Computed values

According to DFT-r2SCAN, Hf₆SnSi₂ (P-6) (non-spin-polarized) has a mass density of 11.56 g/cm3, a crystal binding energy relative to isolated atoms of 6.27 eV per atom and a DOS(EF) of 0.345 per eV per atom.